DFT results

| compound | space group | theory | RPA atomization energy per atom [eV atom⁻¹] |
|---|---|---|---|
| Be₂Zr | P6/mmm, hexagonal | the RPA on formation and cohesion (on r2SCAN's orbitals) | 4.31 |